Simulation summary

* rubidium silver rhodium chloride (Rb2AgRhCl6) (space group Fm-3m): DFT (r2SCAN) lattice parameter a 10.04 Å, D_calc 3.902 g/cm³, mean NN distance 2.634 Å, minimum nearest-neighbour distance 2.368 Å
* ScRu2Ga2 (space group P4/mbm), neutral Sc-on-Ga antisite, 30-atom cell: DFT (r2SCAN) electronic density of states near the Fermi level (within about 0.4 eV) 0.409 states/eV per atom
* intermetallic Sc4Rh2PtGa (space group R-3m), Al atom occupying a Ga lattice site (AlGa), 1 of 4 replaced: DFT (r2SCAN) electronic density of states near the Fermi level (within about 0.4 eV) 0.518 states/eV per atom
* ordered TiMo0.5W0.5Ge2Si2 (space group C222): HISS computed band gap Eg 0.00 eV
* SrCa3Pd4P4 (space group Pmm2): DFT (PBEsol) electronic density of states near the Fermi level (within about 0.4 eV) 0.414 states/eV per atom, largest normal-mode wavenumber at the simulation cell's Brillouin-zone center 347.6 cm-1, ν (Hill average) 0.323, longitudinal sound velocity vl (polycrystalline) 5.011 km/s, isotropic aggregate VS 2.562 km/s, θD from elastic constants 315.3 K
* Sc2SeS (space group P63/mmc), (11-20) surface, 5.5 Å film: DFT (r2SCAN) specific surface energy 1.08 J/m²
* L12 Ir3Ti: LDA (VWN) electronic density of states near the Fermi level (within about 0.4 eV) 0.741 states/eV per atom
* Pu2Rh2In (space group P4/mbm): DFT (LDA) magnetic moment per atom 1.92 μ_B/atom
* LaAl2Ge2 (space group P-3m1): DFT (r2SCAN) electronic density of states near the Fermi level (within about 0.2 eV) 0.344 states/eV per atom
* intermetallic MgPt5Ag2 (space group I4/mmm), (100)-oriented surface, 3.9 Å thick layer: DFT (r2SCAN) electronic density of states near the Fermi level (within about 0.2 eV) 1.020 states/eV per atom
* intermetallic AgCu (space group P4/nmm), (001)-oriented surface, 14.0 Å thick layer: r2SCAN+D3(BJ) (remark: doubtful: it includes the strain energy of another functional's geometry) specific surface energy 1.41 J/m²
* rubidium calcium fluoride (RbCaF3) (space group P4/mbm), (100)-oriented surface, 12.5 Å thick layer: r2SCAN+D3(BJ)-ATM specific surface energy 0.66 J/m²
* intermetallic BaAu2InBi (space group I-4m2): DFT (PBEsol) (remark: without LO-TO splitting) top zone-centre optical mode 129 cm-1
* Cs2PdH4 (space group I4/mmm): hybrid DFT (HSE06) polycrystalline shear modulus in the Voigt-Reuss-Hill approximation 5.00 GPa, VRH Young's modulus 13.12 GPa, C11 16.37 GPa, C12 8.54 GPa, C13 8.07 GPa, C33 23.52 GPa
* Cu2ZnSnSe4 (space group I-42m), Rh substituting for Sn, 1 in 4: DFT (r2SCAN) lattice parameter a 5.673 Å, lattice constant c 11.24 Å, mean dopant-site bond length (CN = 4) 2.400 Å, relative change in mean atomic volume -2.167 %
* intermetallic Cr5Mn (space group Cmmm): DFT (PBEsol) electronic density of states near the Fermi level (within about 0.4 eV) 1.087 states/eV per atom